| Compound | Space group | Functional | Lowest optical-branch frequency at the BZ center (negative for an imaginary mode) [cm-1] |
|---|---|---|---|
| Cs2TiBr5I | I4mm | DFT (PBEsol) | 29.64 |